Calculated properties

* non-crystalline In-Zn oxide of metal composition In:Zn = 5:1, In atom (neighbours O at 2.03, 2.12 and 2.19 Å; H at 1.78 Å; nearest metal Zn at 3.30 Å; 1.78 Å from the defect) at an O vacancy holding one H (charge +1; as H on metal; the missing O was bonded to 4 In; nearest metals In at 2.0 Å, In at 2.4 Å, In at 2.5 Å, In at 2.7 Å and Zn at 3.1 Å): LAK on r2SCAN geometries (remark: such values missed their lab check, which had only other elements; a learned potential made the glass) C_Q (e²qQ/h) of ¹¹⁵In -364 MHz, EFG asymmetry parameter η 0.32
* amorphous In-Zn oxide (In:Zn = 1:3), In atom (bonded to 5 O; 3.65 Å from the defect) at interstitial H (charge -1; as H on metal; nearest metals In at 1.8 Å, Zn at 2.5 Å, Zn at 2.6 Å, Zn at 2.7 Å and Zn at 3.2 Å): LAK on r2SCAN geometries (remark: such values missed their lab check, which had only other elements; a learned potential made the glass; usually not the lowest form at this charge) C_Q (e²qQ/h) of ¹¹⁵In -131 MHz
* non-crystalline In-Ga oxide of metal composition In:Ga = 2:1, In atom (bonded to 6 O; 2.84 Å from the defect) at interstitial H (charge +1; as a hydroxyl; nearest metals Ga at 2.6 Å, In at 2.7 Å, In at 2.8 Å, In at 2.8 Å and Ga at 3.1 Å): DFT-r2SCAN (remark: such values missed their lab check, which had only other elements; a learned potential made the glass) C_Q (e²qQ/h) of ¹¹⁵In 169 MHz, EFG asymmetry parameter η 0.41
* non-crystalline In-Zn oxide of metal composition In:Zn = 2:1, In atom (bonded to 4 O; 3.01 Å from the defect) at an O vacancy holding one H (charge +1; as H on metal; the missing O was bonded to 2 In and 2 Zn; nearest metals Zn at 2.2 Å, Zn at 2.3 Å, In at 2.3 Å, In at 2.6 Å and In at 3.0 Å): DFT-r2SCAN (remark: such values missed their lab check, which had only other elements; a learned potential made the glass) C_Q (e²qQ/h) of ¹¹⁵In -210 MHz, EFG asymmetry parameter η 0.62
* low-density non-crystalline InGaZnO4 (mass density 5.24 g/cm³), In atom (bonded to 4 O; to 5 O without the defect; 2.10 Å from the defect) at an O vacancy with one H 2.3 Å away (charge +1; as H on metal; the missing O was bonded to 1 In, 1 Ga and 1 Zn; the metals nearest to the vacant site are In at 2.1 Å, Zn at 2.4 Å, Ga at 3.3 Å, In at 3.5 Å and Zn at 3.7 Å): DFT-r2SCAN (remark: such values missed their lab check, which had only other elements; a learned potential made the glass; includes a lasting rearrangement of the glass) C_Q (e²qQ/h) of ¹¹⁵In -256 MHz, EFG asymmetry parameter η 0.59
* amorphous multicomponent oxide with In, Ga and Zn cations in a mole ratio of 3:2:1, In atom (with a share of the trapped electrons; neighbours O at 2.08, 2.28, 2.34 and 2.40 Å; nearest metal Ga at 2.79 Å; 4.92 Å from the defect) at interstitial H (charge -1; as a hydroxyl; nearest metals Ga at 2.3 Å, Ga at 2.6 Å, Zn at 2.6 Å, Ga at 2.7 Å and In at 2.9 Å): HSE06 on r2SCAN geometries (remark: such values missed their lab check, which had only other elements; a learned potential made the glass; it may ionize in a larger cell; metals trap two of the electrons, and in HSE06 such forms are almost never as stable as charge +1) C_Q (e²qQ/h) of ¹¹⁵In -325 MHz, EFG asymmetry parameter η 0.61
* non-crystalline In-Ga oxide of metal composition In:Ga = 1:1, In atom (bonded to 6 O at 2.09 to 2.33 Å), sample 5, generated by quenching, no defect introduced: r2SCAN with semicore states (remark: such values missed their lab check, which had only other elements; a learned potential made the glass) C_Q (e²qQ/h) of ¹¹⁵In 200 MHz
* amorphous In-Zn oxide (In:Zn = 1:2), In atom (with a share of the trapped electrons; neighbours O at 2.22, 2.23 and 2.26 Å; nearest metal Zn at 2.87 Å; 4.03 Å from the defect) at an O vacancy holding one H (charge -1; as H on metal; the missing O was bonded to 4 Zn; nearest metals Zn at 1.7 Å, Zn at 1.8 Å, Zn at 2.3 Å, Zn at 3.2 Å and Zn at 3.4 Å): DFT-r2SCAN (remark: such values missed their lab check, which had only other elements; a learned potential made the glass; it may ionize in a larger cell; metals trap two of the electrons, and in HSE06 such forms are almost never as stable as charge +1; includes a lasting rearrangement of the glass; the sign means little, as η is near 1) C_Q (e²qQ/h) of ¹¹⁵In -232 MHz, EFG asymmetry parameter η 0.94
* amorphous In-Ga-Zn oxide (In:Ga:Zn = 3:1:1), In atom (bonded to 6 O at 2.03 to 2.64 Å), defect-free, quenched sample 7: r2SCAN with semicore states (remark: such values missed their lab check, which had only other elements; a learned potential made the glass) C_Q (e²qQ/h) of ¹¹⁵In 211 MHz
* amorphous multicomponent oxide with In, Ga and Zn cations in a mole ratio of 2:1:3, In atom (bonded to 5 O; 3.80 Å from the defect) at an O vacancy holding one H (charge -1; as H on metal; the missing O was bonded to 1 In and 3 Zn; nearest metals In at 1.6 Å, Zn at 2.0 Å, Zn at 2.0 Å, Zn at 2.2 Å and Zn at 3.1 Å): LAK on r2SCAN geometries (remark: such values missed their lab check, which had only other elements; a learned potential made the glass; it may ionize in a larger cell; metals trap two of the electrons, and in HSE06 such forms are almost never as stable as charge +1) C_Q (e²qQ/h) of ¹¹⁵In -224 MHz
* amorphous multicomponent oxide with In, Ga and Zn cations in a mole ratio of 10:1:1, In atom (bonded to 5 O at 2.00 to 2.31 Å), sample 7, generated by quenching, no defect introduced: LAK on r2SCAN geometries (remark: such values missed their lab check, which had only other elements; a learned potential made the glass) C_Q (e²qQ/h) of ¹¹⁵In -349 MHz
* non-crystalline In-Ga oxide of metal composition In:Ga = 1:2, In atom (bonded to 5 O; 2.94 Å from the defect) at an O vacancy (charge +2; the missing O was bonded to 2 In and 1 Ga; nearest metals In at 2.1 Å, Ga at 2.2 Å, In at 2.5 Å, In at 2.9 Å and In at 3.1 Å): HSE06 on r2SCAN geometries (remark: such values missed their lab check, which had only other elements; a learned potential made the glass; includes a lasting rearrangement of the glass) C_Q (e²qQ/h) of ¹¹⁵In 149 MHz